Relaxed structures from a DFT study of these cases:
- an O vacancy with 2 N in place of 2 O beside it near the interface of amorphous SiO2 on amorphous InGaZnO4
- an O vacancy near the interface of amorphous SiO2 on amorphous InGaZnO4

They can include metastable forms and reference structures, such as a clean host or a free molecule. Learned potentials proposed many of the starting structures, and made any amorphous part.

A periodic cell (Ga20In20N2O147Si35Zn20, charge +3, net moment 1 μB), relaxed in r2SCAN:
244
Lattice="11 0 0 0 11 0 0 0 26.3236" pbc="T T T"
Si 9.313 10.078 0.137
O 7.623 9.954 0.206
O 4.699 10.228 0.169
O 6.717 1.867 0.375
O 1.576 7.428 0.501
O 9.759 0.536 0.558
Zn 8.823 2.139 0.596
O 4.659 3.736 0.551
Zn 0.469 5.754 0.559
Ga 6.267 0.138 0.71
O 2.167 2.47 0.713
O 2.018 10.355 0.786
In 5.429 5.772 0.886
O 9.558 5.968 1
O 6.645 7.455 1.155
O 10.012 9.011 1.175
Ga 0.935 8.726 1.829
Zn 3.022 3.855 1.923
In 8.636 7.542 1.863
In 1.835 0.978 2.145
O 9.061 3.185 2.208
O 1.077 4.705 2.185
Zn 4.561 9.409 2.543
O 6.038 10.804 2.489
O 4.318 5.412 2.65
O 2.741 8.461 2.798
Ga 10.704 3.608 2.864
O 0.008 7.476 3.058
O 0.718 10.233 3.141
O 6.013 2.851 3.167
O 3.463 10.944 3.259
O 0.483 2.026 3.385
O 3.147 2.553 3.419
Zn 7.854 2.473 3.481
O 8.184 8.553 3.642
Zn 3.681 6.992 3.685
Ga 5.557 4.525 3.756
Zn 0.843 5.907 3.842
In 4.986 1.216 3.931
O 7.016 5.655 3.898
Zn 7.35 10.256 3.853
Ga 2.25 9.833 4.123
O 5.162 8.242 4.232
O 8.503 0.797 4.279
O 10.377 4.537 4.502
In 10.634 0.581 4.637
In 9.991 8.183 4.732
Zn 6.859 7.429 4.827
O 2.441 6.148 4.912
Ga 2.504 2.204 5.108
O 6.057 10.813 5.236
In 8.423 4.978 5.338
O 1.746 0.537 5.408
O 4.775 4.586 5.427
O 7.331 3.189 5.566
O 2.726 8.995 5.672
O 8.591 6.996 5.832
O 10.597 9.827 5.763
O 4.214 1.874 5.853
Zn 4.929 9.262 5.924
O 0.194 6.996 6.07
O 10.145 1.857 6.306
O 1.866 3.54 6.298
Zn 10.855 3.675 6.307
Ga 3.164 4.981 6.251
In 7.992 1.3 6.365
Ga 1.909 7.513 6.469
Ga 5.669 3.548 6.7
O 6.211 7.986 6.926
O 9.438 4.815 7.299
In 1.968 10.476 7.251
O 2.986 6.357 7.441
Ga 4.507 0.966 7.511
O 6.137 1.837 7.518
Ga 10.01 6.668 7.479
O 4.273 10.141 7.526
O 8.173 10.555 7.476
O 6.602 4.961 7.618
Zn 10.037 9.811 7.608
O 4.013 3.873 7.866
Ga 7.511 8.879 7.884
O 1.56 8.61 8.099
O 2.77 1.25 8.23
Zn 10.365 1.649 8.328
Ga 2.348 3.049 8.342
Zn 5.686 6.624 8.332
O 9.197 8.14 8.275
O 8.497 2.274 8.429
Ga 7.983 4.092 8.541
O 0.286 10.967 8.517
O 0.519 3.246 8.754
O 0.329 6.197 8.79
Ga 6.817 1.508 9.289
In 2.264 7.018 9.378
O 4.353 7.636 9.435
O 5.08 0.691 9.607
O 6.894 9.169 9.617
Zn 4.762 4.155 9.748
Ga 10.78 4.711 9.655
In 4.797 9.593 9.719
O 6.543 3.336 9.821
O 8.936 4.731 10.031
Zn 0.853 9.733 10.054
O 2.999 3.078 10.209
O 6.326 6.189 10.378
O 3.49 5.582 10.555
O 2.793 10.162 10.647
In 3.253 1.139 10.661
O 7.686 0.854 10.766
In 8.382 9.86 10.891
O 1.336 8.053 11.065
O 10.363 10.545 11.084
Ga 7.939 5.883 11.216
O 0.511 4.958 11.335
Ga 4.798 6.755 11.274
Zn 2.36 4.328 11.54
In 7.652 2.822 11.634
O 9.046 7.258 11.684
O 4.737 8.549 11.956
Ga 10.612 0.908 12.32
O 5.667 2.55 12.294
O 9.491 2.404 12.375
In 0.143 6.902 12.364
O 1.004 2.107 12.615
O 7.504 4.699 12.562
O 3.545 0.988 12.741
In 2.673 9.034 12.68
Zn 10.791 3.753 12.76
O 7.579 9.543 12.794
O 4.582 5.792 13.053
Si 5.005 1.462 13.316
O 2.199 6.984 13.379
O 2.446 4.331 13.49
Zn 8.505 7.944 13.482
Ga 5.742 9.168 13.456
O 5.854 0.12 13.562
O 10.357 5.388 13.707
O 1.269 10.185 13.696
O 9.817 0.008 13.753
Zn 7.832 0.262 13.777
In 5.869 4.176 13.843
O 10.399 8.335 13.799
Si 3.148 5.776 13.901
In 2.422 2.263 14.16
O 6.63 7.69 14.262
Si 10.825 9.811 14.309
N 7.656 2.137 14.423
O 4.607 2.466 14.543
O 4.086 9.219 14.462
Si 9.815 5.53 15.222
O 8.664 6.681 15.327
O 6.456 5.212 15.453
O 3.488 5.757 15.481
Si 7 6.701 15.519
Si 8.793 2.475 15.608
N 9.138 4.057 15.768
O 10.492 9.925 15.911
O 1.861 2.053 16.05
Si 4.075 9.706 16.032
O 0.074 5.744 16.176
O 5.446 10.556 16.227
O 9.723 1.464 16.385
O 2.788 10.608 16.373
O 7.941 10.691 16.574
Si 9.549 10.861 16.822
O 4.443 3.775 16.941
O 6.61 7.41 16.907
Si 3.635 5.167 16.999
Si 2.435 1.016 17.137
O 4.19 8.486 17.073
O 6.345 1.802 17.249
Si 6.515 0.166 17.253
O 2.142 4.968 17.601
Si 0.625 5.527 17.68
Si 5.273 7.539 17.826
O 3.808 1.466 17.899
Si 4.99 2.567 17.854
O 4.504 6.13 17.963
O 1.312 0.814 18.269
O 0.586 7.003 18.333
O 9.949 10.683 18.354
O 10.651 4.509 18.48
O 6.4 10.647 18.767
Si 10.978 0.671 19.153
O 5.807 8.132 19.238
O 10.133 2.046 19.291
O 5.394 3.123 19.317
O 2.629 8.074 19.651
Si 10.407 3.557 19.774
Si 1.169 7.383 19.782
Si 5.875 9.622 19.91
O 3.185 4.066 20.364
O 4.351 9.934 20.357
O 0.198 8.421 20.547
O 0.365 0.061 20.579
Si 4.761 3.855 20.61
O 1.326 6.009 20.609
O 0.736 3.473 20.671
O 9.18 4.112 20.696
O 5.362 5.342 20.858
Si 3.367 8.785 20.915
Si 1.834 4.558 21.08
O 6.752 9.746 21.25
Si 0.67 9.718 21.415
O 4.115 7.613 21.76
O 2.234 9.528 21.793
O 4.996 2.969 21.94
Si 5.085 6.363 22.084
Si 8.862 3.95 22.276
O 7.56 3.038 22.51
O 6.535 6.944 22.453
O 2.001 4.643 22.674
O 6.102 0.819 22.84
O 10.883 9.811 22.798
Si 6.78 10.353 22.774
Si 6.128 2.417 22.95
O 8.954 8.029 22.879
O 10.186 3.375 23.001
O 8.599 5.386 23.054
O 8.361 10.593 23.086
Si 7.913 6.865 23.242
O 4.442 5.502 23.333
Si 9.464 9.476 23.435
Si 2.988 4.99 23.884
O 6.102 9.385 23.861
O 5.776 2.872 24.475
Si 10.597 3.375 24.569
O 2.404 6.266 24.718
O 0.76 2.284 24.812
O 3.01 3.624 24.778
O 7.628 6.907 24.855
O 9.697 9.457 25.026
O 2.842 9.025 25.062
O 3.006 0.855 25.15
O 10.926 4.868 25.174
O 9.161 3.109 25.327
Si 2.269 2.312 25.413
In 8.736 5.22 25.606
In 6.215 8.414 25.62
Si 2.776 7.51 25.683
Si 3.122 10.402 25.902
Si 5.952 3.188 26.047
O 4.334 7.247 26.167
O 6.902 4.512 26.292

A periodic cell (Ga20In20N2O147Si35Zn20, charge +3, net moment 1 μB), relaxed in r2SCAN:
244
Lattice="11 0 0 0 11 0 0 0 26.3236" pbc="T T T"
O 6.873 4.534 0
Si 9.311 10.099 0.111
O 7.617 9.974 0.197
O 4.712 10.266 0.154
O 6.698 1.891 0.407
O 9.752 0.564 0.488
O 1.586 7.459 0.537
Zn 8.811 2.156 0.633
O 4.632 3.762 0.593
Zn 0.466 5.789 0.565
Ga 6.271 0.157 0.736
O 2.153 2.481 0.747
O 2.038 10.375 0.826
In 5.432 5.805 0.929
O 9.563 6.015 1.022
O 6.661 7.484 1.182
O 10.029 9.05 1.154
In 8.661 7.594 1.89
Ga 0.959 8.773 1.855
Zn 3.027 3.88 1.957
In 1.871 1.005 2.197
O 9.069 3.224 2.22
O 1.1 4.739 2.178
O 6.07 10.815 2.515
Zn 4.613 9.425 2.625
O 4.34 5.444 2.689
O 2.788 8.494 2.832
Ga 10.726 3.634 2.852
O 0.025 7.527 3.075
O 6.047 2.883 3.19
O 0.757 10.265 3.179
O 3.507 10.981 3.294
O 0.481 2.046 3.378
Zn 7.894 2.514 3.53
O 3.171 2.589 3.468
Zn 3.713 7.019 3.728
O 8.22 8.608 3.663
Ga 5.595 4.558 3.781
Zn 0.87 5.946 3.837
O 7.055 5.694 3.9
Zn 7.397 10.314 3.896
In 5.029 1.252 3.971
Ga 2.291 9.868 4.154
O 8.555 0.842 4.328
O 5.21 8.253 4.291
O 10.425 4.575 4.481
In 10.685 0.634 4.693
Zn 6.906 7.465 4.849
In 10.022 8.232 4.768
O 2.453 6.184 4.934
Ga 2.59 2.259 5.186
In 8.482 5.017 5.327
O 6.093 10.857 5.272
O 1.803 0.603 5.458
O 4.824 4.651 5.451
O 7.382 3.23 5.579
O 2.795 9.055 5.698
O 8.599 7.04 5.83
O 10.66 9.868 5.79
O 4.309 1.943 5.912
Zn 4.985 9.306 5.974
O 0.224 7.039 6.094
O 1.923 3.602 6.343
Zn 10.926 3.724 6.283
Ga 3.218 5.051 6.294
In 8.041 1.346 6.414
O 10.195 1.911 6.362
Ga 1.945 7.576 6.468
Ga 5.703 3.59 6.722
O 6.284 8.043 6.986
O 9.519 4.838 7.234
In 2.067 10.55 7.307
O 3.112 6.487 7.421
Ga 10.093 6.668 7.539
O 8.26 10.592 7.503
Ga 4.621 1.014 7.591
O 6.227 1.929 7.588
Zn 10.137 9.847 7.648
O 4.348 10.191 7.572
O 6.64 4.977 7.671
O 4.066 3.978 7.894
Ga 7.601 8.927 7.943
O 1.58 8.675 8.085
O 2.874 1.319 8.268
Zn 5.701 6.659 8.342
O 9.286 8.166 8.289
Zn 10.445 1.734 8.377
Ga 2.437 3.111 8.413
O 8.558 2.32 8.514
O 0.353 0.039 8.574
Ga 8.043 4.138 8.562
O 0.471 6.207 8.788
O 0.608 3.296 8.85
Ga 6.938 1.605 9.395
In 2.345 7.117 9.363
O 4.429 7.698 9.478
O 5.234 0.731 9.625
Ga 10.843 4.772 9.699
O 7.014 9.212 9.693
Zn 4.833 4.26 9.806
O 9.011 5.102 9.784
In 4.914 9.647 9.784
O 6.618 3.382 9.99
Zn 0.959 9.857 10.089
O 3.145 3.166 10.237
O 6.286 6.142 10.429
O 3.411 5.671 10.577
O 2.918 10.247 10.583
In 3.39 1.237 10.778
O 7.739 0.81 10.942
Ga 7.998 5.997 11.096
O 1.436 8.184 11.061
In 8.542 9.604 11.062
O 10.427 10.556 11.202
Ga 4.775 6.801 11.325
Zn 2.234 4.364 11.503
O 0.36 5.022 11.47
O 9.022 7.488 11.54
O 9.466 2.464 11.574
Ga 10.7 1.193 11.959
In 7.327 2.873 11.998
O 4.884 8.66 11.969
O 1.311 2.056 12.083
O 5.321 2.122 12.166
O 8.075 4.757 12.437
In 0.262 7.082 12.37
Zn 9.97 4.109 12.625
In 2.813 9.155 12.685
O 3.404 0.589 12.87
O 7.721 9.543 13.025
O 4.577 6.154 13.067
Si 4.854 1.14 13.358
O 2.586 4.395 13.445
O 2.15 7.071 13.418
O 10.339 8.791 13.497
Zn 8.702 7.753 13.559
Ga 5.882 8.95 13.558
O 5.8 10.911 13.718
Zn 7.723 0.266 13.819
In 2.388 2.347 13.847
O 10.075 6.068 13.774
O 10.435 0.733 13.948
Si 3.207 5.895 13.873
O 1.477 10.13 13.939
N 7.507 2.123 14.075
O 6.96 7.463 14.337
Si 10.945 10.038 14.29
N 10.227 3.493 14.549
O 4.185 9.007 14.543
O 4.41 2.09 14.642
Si 10.597 1.985 15.14
Si 9.93 5.125 15.095
In 6.138 3.147 15.306
O 5.986 5.104 15.258
O 3.338 5.858 15.508
Si 6.996 6.301 15.522
O 1.298 1.741 15.633
O 8.478 5.605 15.692
O 10.26 9.988 15.791
Si 4.022 9.598 16.049
O 0.062 5.486 16.167
O 2.664 10.471 16.327
O 5.264 10.599 16.311
O 9.763 1.468 16.41
O 7.777 10.86 16.541
Si 9.388 10.921 16.795
Si 2.096 0.855 16.921
O 4.368 3.796 16.876
O 6.587 7.133 16.862
Si 3.542 5.232 16.973
O 4.21 8.442 17.143
O 6.005 1.857 17.227
Si 6.363 0.211 17.272
O 3.334 1.607 17.635
O 2.108 4.883 17.651
Si 0.549 5.368 17.681
Si 5.311 7.446 17.808
Si 4.609 2.547 17.875
O 0.978 0.722 18.031
O 4.449 6.088 18.002
O 0.426 6.845 18.324
O 9.702 10.598 18.333
O 10.622 4.315 18.491
O 6.283 10.73 18.794
Si 10.773 0.556 19.111
O 5.914 8.122 19.16
O 9.989 1.933 19.376
O 4.997 2.957 19.36
O 2.473 7.894 19.608
Si 10.32 3.446 19.828
Si 0.99 7.258 19.771
Si 5.794 9.592 19.87
O 4.219 9.787 20.188
O 3.044 4.13 20.531
O 0.051 8.351 20.494
O 0.367 10.944 20.451
O 0.644 3.357 20.74
Si 4.596 3.79 20.702
O 9.101 4.052 20.719
O 1.067 5.926 20.671
O 5.346 5.22 20.846
Si 3.261 8.645 20.814
Si 1.643 4.522 21.2
O 6.593 9.768 21.243
Si 0.59 9.624 21.355
O 4.075 7.516 21.64
O 2.151 9.391 21.72
O 4.896 2.886 21.994
Si 5.033 6.282 22.043
Si 8.785 3.92 22.309
O 6.463 6.88 22.443
O 7.472 3.014 22.526
O 10.802 9.79 22.726
O 1.803 4.653 22.788
Si 6.703 10.329 22.784
O 6.032 0.792 22.932
O 8.875 8.004 22.862
Si 6.056 2.391 23.013
O 10.113 3.353 23.032
O 8.535 5.368 23.049
O 8.296 10.566 23.025
Si 7.841 6.838 23.246
O 4.324 5.446 23.264
Si 9.396 9.454 23.404
O 6.073 9.315 23.848
Si 2.894 4.993 23.919
O 5.725 2.89 24.522
Si 10.551 3.396 24.598
O 0.719 2.308 24.845
O 2.97 3.634 24.81
O 2.393 6.295 24.753
O 7.574 6.893 24.857
O 9.654 9.459 24.988
O 2.841 9.048 25.087
O 2.97 0.871 25.166
O 10.893 4.893 25.183
Si 2.228 2.321 25.449
O 9.117 3.145 25.359
In 8.712 5.246 25.659
Si 2.779 7.537 25.719
In 6.204 8.435 25.656
Si 3.125 10.426 25.928
Si 5.923 3.209 26.096
O 4.338 7.264 26.186

A periodic cell (Ga20In20N2O147Si35Zn20, charge +4), relaxed in r2SCAN:
244
Lattice="11 0 0 0 11 0 0 0 26.3236" pbc="T T T"
O 6.855 4.574 0.007
Si 9.273 10.165 0.118
O 7.579 10.044 0.245
O 6.67 1.964 0.429
O 4.569 10.363 0.377
O 9.737 0.618 0.516
Zn 0.455 5.841 0.541
O 1.55 7.522 0.544
O 4.59 3.838 0.573
Ga 6.244 0.236 0.748
Zn 8.793 2.217 0.659
O 2.025 2.621 0.721
O 1.862 10.46 0.786
In 5.436 5.864 0.896
O 9.57 6.04 1.063
O 6.757 7.474 1.209
O 9.987 9.11 1.169
Ga 0.836 8.909 1.803
Zn 2.98 4.026 1.865
In 8.728 7.617 2.022
In 1.693 1.138 2.116
O 9.15 3.192 2.293
O 1.053 4.894 2.271
Zn 4.41 9.646 2.386
O 6.048 0.035 2.551
O 4.321 5.584 2.661
O 2.431 8.65 2.852
Ga 10.684 3.82 2.987
O 3.355 0.139 3.181
O 6.068 3.131 3.175
O 10.761 7.664 3.172
O 0.596 10.539 3.157
O 3.193 2.772 3.34
Zn 3.498 7.165 3.503
Zn 7.875 2.704 3.603
In 4.915 1.486 3.73
O 0.628 2.33 3.667
Ga 5.572 4.766 3.792
O 8.12 8.727 3.809
Zn 0.722 6.137 3.877
O 4.962 8.45 3.868
O 7.096 5.845 4.018
Zn 7.282 10.491 3.963
Ga 2.143 10.069 4.15
O 8.514 0.962 4.354
Zn 6.591 7.642 4.494
O 10.225 4.79 4.603
In 10.629 0.74 4.698
Ga 2.372 2.431 4.949
O 2.379 6.334 4.884
In 9.914 8.386 4.94
O 5.762 0.135 5.282
O 1.888 0.712 5.457
O 4.858 4.96 5.49
O 7.335 3.334 5.633
O 4.292 2.327 5.72
In 8.263 5.28 5.673
O 2.708 9.171 5.657
Zn 4.798 9.342 5.661
O 10.872 9.959 5.817
Ga 3.134 5.128 6.143
O 0.23 7.127 6.186
O 10.199 2.026 6.348
O 1.873 3.721 6.252
Zn 10.855 3.867 6.258
In 8.039 1.445 6.413
O 8.639 7.333 6.359
Ga 1.956 7.685 6.447
O 6.097 8.045 6.511
Ga 5.622 3.631 6.649
Ga 4.741 0.922 6.837
O 8.298 10.403 6.927
In 2.08 10.639 7.324
O 3.171 6.543 7.358
Ga 7.623 8.732 7.421
O 4.318 10.239 7.419
O 9.493 4.972 7.481
O 6.142 1.849 7.617
O 6.667 5.047 7.596
Zn 10.111 10.041 7.616
Zn 5.299 6.678 7.674
Ga 10.177 6.819 7.681
O 4.075 4.082 7.859
O 3.116 1.351 8.172
O 1.661 8.698 8.164
Zn 10.484 1.806 8.312
O 8.541 2.352 8.405
Ga 2.555 3.08 8.359
O 9.485 8.358 8.547
O 0.39 0.124 8.569
Ga 8.041 4.199 8.63
O 0.726 3.279 8.791
O 0.475 6.236 8.948
O 7.027 9.217 9.147
Ga 6.922 1.636 9.346
O 4.551 7.733 9.255
In 4.953 9.73 9.336
In 2.42 7.105 9.39
Zn 4.91 4.255 9.678
Ga 10.992 4.678 9.751
O 6.654 3.442 9.915
Zn 1.06 9.711 10.03
O 5.552 0.567 10.208
O 9.125 4.538 10.231
O 3.265 3.113 10.269
O 2.986 10.172 10.304
O 6.683 6.339 10.416
In 8.718 8.919 10.43
O 3.749 5.719 10.493
In 3.413 1.117 10.591
O 8.134 1.105 10.754
Ga 5.084 6.98 10.908
O 10.407 10.188 11.049
O 1.544 8.004 11.209
O 0.837 4.858 11.386
Ga 8.089 5.785 11.374
Zn 2.825 4.429 11.649
O 9.285 7.149 11.601
In 7.958 2.931 11.706
Zn 6.912 10.953 11.676
Ga 10.682 0.608 12.134
O 4.696 8.284 12.149
O 7.436 9.159 12.109
O 1.139 1.712 12.306
In 0.262 6.75 12.405
O 6.152 2.296 12.632
O 3.781 0.876 12.674
O 7.561 4.67 12.712
Zn 0.28 3.586 12.806
O 9.685 2.214 12.934
In 2.72 8.669 12.933
O 4.205 4.982 13.156
Si 5.194 1.24 13.433
Zn 8.548 8.136 13.354
O 2.119 6.644 13.531
Ga 5.752 8.995 13.542
O 6.064 10.864 13.489
O 10.31 5.206 13.61
O 10.387 8.317 13.726
O 9.934 0.057 13.837
O 2.016 3.954 13.768
O 1.343 10.019 13.821
In 2.475 1.838 14.07
In 5.878 3.961 14.052
Si 2.909 5.327 14.115
O 6.935 7.834 14.399
Si 10.872 9.707 14.406
Si 9.458 1.652 14.562
O 4.669 2.166 14.65
O 4.117 9.079 14.562
N 8.074 2.842 14.863
N 9.16 3.436 15.067
Si 9.77 5.185 15.128
O 6.145 5.401 15.378
O 8.647 6.276 15.46
O 3.295 5.586 15.636
Si 7.054 6.666 15.595
O 1.822 1.762 15.928
O 10.395 9.677 15.944
O 9.873 1.21 16.061
O 10.988 5.207 16.149
Si 4.096 9.583 16.148
O 5.413 10.509 16.244
O 2.748 10.387 16.487
O 7.912 10.665 16.622
Si 9.515 10.767 16.79
O 4.397 3.655 16.994
O 6.691 7.309 17.019
Si 2.376 0.851 17.141
Si 3.568 5.028 17.143
O 4.275 8.351 17.144
Si 6.493 0.103 17.297
O 6.258 1.714 17.361
Si 0.529 5.302 17.689
O 2.077 4.811 17.756
O 3.713 1.349 17.909
Si 4.903 2.438 17.932
Si 5.327 7.39 17.919
O 4.505 6.002 18.031
O 0.443 6.843 18.19
O 1.227 0.783 18.25
O 9.911 10.64 18.322
O 10.536 4.374 18.542
O 6.347 10.501 18.78
Si 10.915 0.608 19.158
O 5.818 7.991 19.339
O 10.055 1.953 19.365
O 5.224 3 19.409
O 2.472 7.954 19.521
Si 0.994 7.293 19.65
Si 10.316 3.458 19.859
Si 5.784 9.521 19.936
O 4.215 9.79 20.236
O 0.042 8.364 20.403
O 3.096 4.125 20.471
O 1.121 5.954 20.538
O 0.326 10.977 20.562
Si 4.656 3.795 20.689
O 9.066 4.024 20.73
O 0.652 3.421 20.759
Si 3.231 8.638 20.79
O 5.381 5.232 20.903
Si 1.701 4.575 21.127
Si 0.558 9.595 21.349
O 6.561 9.737 21.322
O 3.994 7.476 21.627
O 2.113 9.339 21.716
O 4.853 2.915 22.027
Si 5.018 6.309 22.057
Si 8.741 3.925 22.31
O 6.416 6.977 22.473
O 7.443 3.015 22.563
O 1.854 4.79 22.717
O 10.793 9.71 22.745
Si 6.678 10.354 22.831
O 8.842 8.018 22.883
O 5.998 0.811 22.96
Si 6.015 2.409 23.023
O 10.076 3.39 23.045
O 8.478 5.382 23.025
O 8.277 10.585 23.055
Si 7.808 6.849 23.233
O 4.363 5.497 23.327
Si 9.372 9.464 23.414
Si 2.9 5.066 23.899
O 6.038 9.405 23.964
O 5.678 2.912 24.536
Si 10.516 3.437 24.598
O 0.674 2.329 24.817
O 2.916 3.695 24.783
O 2.417 6.347 24.789
O 7.564 6.893 24.857
O 9.599 9.491 25.014
O 2.828 9.12 25.123
O 2.949 0.952 25.22
O 10.887 4.931 25.185
Si 2.172 2.399 25.422
O 9.097 3.203 25.392
In 8.707 5.298 25.69
Si 2.769 7.602 25.744
In 6.3 8.43 25.687
Si 3.034 10.5 25.965
Si 5.889 3.266 26.088
O 4.329 7.379 26.269

A periodic cell (Ga20In20N2O147Si35Zn20, charge +4), relaxed in r2SCAN:
244
Lattice="11 0 0 0 11 0 0 0 26.3236" pbc="T T T"
Si 9.334 10.195 0.161
O 7.66 10.144 0.259
O 6.682 1.953 0.399
O 4.577 10.344 0.38
Zn 0.462 5.782 0.549
O 4.573 3.784 0.606
O 1.574 7.462 0.561
O 9.895 0.641 0.684
Zn 8.713 2.225 0.687
O 1.928 2.516 0.72
O 1.801 10.389 0.737
Ga 6.233 0.239 0.782
In 5.451 5.856 0.924
O 9.563 6.006 1.05
O 10.007 9.078 1.148
O 6.767 7.504 1.206
In 0.85 1 1.695
Ga 0.854 8.787 1.84
Zn 2.922 3.832 1.878
In 8.736 7.589 2.017
O 9.157 3.119 2.32
O 1.047 4.852 2.255
Zn 4.397 9.712 2.431
O 6.079 0.025 2.573
O 4.374 5.623 2.666
O 2.465 8.687 2.84
Ga 10.678 3.806 3.004
O 10.783 7.615 3.145
O 0.514 10.459 3.146
O 3.367 0.235 3.159
O 6.104 3.066 3.162
O 0.636 2.254 3.517
Zn 3.51 7.175 3.471
O 3.394 3.109 3.578
Zn 7.889 2.674 3.672
In 4.911 1.477 3.78
Ga 5.481 4.654 3.803
O 4.97 8.455 3.848
O 8.129 8.653 3.825
Zn 0.734 6.088 3.893
O 7.064 5.75 4.046
Zn 7.275 10.43 4.005
Ga 2.168 10.184 4.073
O 8.526 0.902 4.374
Zn 6.541 7.55 4.407
O 10.237 4.771 4.595
In 10.651 0.738 4.724
Ga 2.387 2.414 4.909
O 2.398 6.343 4.856
In 9.942 8.36 4.929
O 5.766 0.029 5.304
O 1.843 0.726 5.429
O 4.856 4.883 5.525
O 2.697 9.217 5.608
O 7.326 3.27 5.659
In 8.185 5.264 5.742
Zn 4.766 9.261 5.679
O 4.308 2.201 5.817
O 10.838 9.95 5.821
Ga 3.12 5.102 6.099
O 1.881 3.69 6.246
O 0.255 7.129 6.158
O 10.219 2.034 6.333
Zn 10.867 3.881 6.276
In 8.069 1.406 6.431
Ga 1.995 7.689 6.416
O 8.674 7.352 6.456
O 6.044 7.918 6.469
Ga 5.583 3.545 6.686
Ga 4.81 0.773 6.888
O 8.248 10.358 6.974
O 3.188 6.509 7.32
Ga 7.539 8.673 7.317
In 2.089 10.607 7.281
O 9.507 4.945 7.457
O 4.381 10.108 7.536
O 6.18 1.749 7.639
O 6.692 4.997 7.589
Zn 10.076 9.996 7.611
Ga 10.226 6.827 7.686
Zn 5.263 6.615 7.764
O 4.118 4.032 7.928
O 1.755 8.677 8.137
O 3.13 1.24 8.232
Zn 10.524 1.765 8.303
O 8.585 2.284 8.396
Ga 2.611 3.004 8.394
O 0.406 0.077 8.513
Ga 8.032 4.099 8.595
O 9.822 8.37 8.689
O 0.769 3.205 8.83
O 0.542 6.106 8.837
O 7.123 8.906 9.106
Ga 6.926 1.531 9.349
In 2.407 7.037 9.37
O 4.52 7.544 9.411
In 5.097 9.466 9.442
Ga 10.935 4.626 9.682
Zn 4.961 4.28 9.763
O 6.669 3.323 9.892
Zn 0.958 9.635 9.927
O 5.575 0.365 10.197
O 9.07 4.516 10.165
O 3.321 2.986 10.266
In 8.83 8.927 10.432
In 3.516 0.988 10.555
O 3.521 5.591 10.559
O 6.358 5.97 10.584
O 8.137 1.025 10.702
O 2.813 10.096 10.68
O 1.382 7.942 11.088
O 10.46 10.255 11.08
Ga 7.993 5.742 11.3
Ga 4.854 6.674 11.339
O 0.635 4.8 11.376
Zn 2.527 4.226 11.487
In 8.051 2.874 11.64
O 9.213 7.07 11.573
Zn 7.01 10.924 11.746
O 7.465 9.119 12.024
O 4.681 8.376 12.084
Ga 10.974 0.452 12.342
In 0.247 6.739 12.405
O 1.162 1.855 12.52
O 6.229 2.301 12.569
In 2.643 8.949 12.604
O 3.824 0.957 12.69
O 7.717 4.614 12.713
Zn 0.178 3.582 12.859
O 9.68 2.205 12.97
O 4.589 5.576 13.093
Zn 8.443 8.029 13.292
Si 5.26 1.293 13.403
O 2.212 6.859 13.395
O 2.414 4.181 13.469
O 6.086 10.882 13.501
Ga 5.621 9.034 13.57
O 1.062 10.149 13.595
O 10.412 5.213 13.692
O 10.284 8.267 13.721
O 9.706 0.013 13.831
Si 3.148 5.628 13.918
In 6.022 4.057 13.97
In 2.635 2.112 14.087
O 6.803 7.815 14.336
Si 10.677 9.691 14.366
Si 9.378 1.639 14.539
O 3.981 9.235 14.501
O 4.788 2.304 14.593
N 8.047 2.874 14.874
N 9.121 3.48 15.095
Si 9.724 5.229 15.151
O 8.623 6.383 15.368
O 6.228 5.346 15.468
O 3.367 5.663 15.503
Si 7.013 6.706 15.576
O 1.895 2.002 15.911
O 10.336 9.671 15.935
O 9.888 1.223 16.021
Si 4.016 9.708 16.093
O 10.883 5.275 16.224
O 5.371 10.589 16.223
O 2.69 10.556 16.431
O 7.887 10.728 16.645
Si 9.496 10.803 16.78
O 4.388 3.728 16.953
Si 3.574 5.114 17.026
O 6.628 7.43 16.955
Si 2.364 1.025 17.107
O 4.192 8.466 17.089
Si 6.453 0.171 17.287
O 6.243 1.783 17.343
O 2.084 4.899 17.639
Si 0.528 5.344 17.708
O 3.703 1.446 17.92
Si 4.9 2.532 17.909
O 4.472 6.099 17.943
Si 5.259 7.503 17.852
O 1.175 0.978 18.174
O 0.445 6.87 18.253
O 9.934 10.689 18.302
O 10.603 4.375 18.592
O 6.284 10.583 18.779
Si 10.927 0.673 19.131
O 5.753 8.071 19.286
O 10.021 1.971 19.44
O 5.242 3.101 19.38
O 2.488 7.947 19.599
Si 0.999 7.306 19.71
Si 10.326 3.478 19.905
Si 5.746 9.582 19.929
O 4.188 9.839 20.291
O 3.089 4.175 20.437
O 0.047 8.392 20.441
O 0.449 10.996 20.476
O 1.096 5.969 20.607
Si 4.651 3.86 20.668
O 0.658 3.419 20.811
O 9.078 4.083 20.758
O 5.37 5.294 20.919
Si 3.239 8.662 20.856
Si 1.707 4.583 21.147
Si 0.581 9.648 21.337
O 6.551 9.751 21.314
O 4.03 7.531 21.71
O 2.108 9.349 21.779
O 4.835 2.963 22.001
Si 5.042 6.343 22.106
Si 8.733 3.966 22.33
O 6.457 6.993 22.51
O 7.41 3.091 22.581
O 1.899 4.756 22.735
O 10.767 9.85 22.693
Si 6.659 10.386 22.819
O 5.977 0.845 22.907
Si 5.986 2.442 23.005
O 8.879 8.084 22.966
O 10.046 3.371 23.058
O 8.524 5.424 23.081
O 8.251 10.641 23.055
Si 7.847 6.899 23.281
O 4.394 5.502 23.368
Si 9.386 9.567 23.418
Si 2.928 5.046 23.923
O 6.046 9.451 23.983
O 5.635 2.896 24.532
Si 10.513 3.398 24.601
O 0.672 2.283 24.791
O 2.913 3.675 24.819
O 2.417 6.322 24.799
O 7.589 6.931 24.9
O 9.696 9.7 25.005
O 2.854 9.087 25.136
O 2.948 0.92 25.22
O 10.882 4.887 25.19
Si 2.168 2.363 25.418
O 9.106 3.145 25.414
In 8.7 5.271 25.674
In 6.283 8.455 25.702
Si 2.788 7.57 25.755
Si 3.032 10.474 25.979
Si 5.857 3.25 26.084
O 6.828 4.565 26.299
O 4.355 7.345 26.251
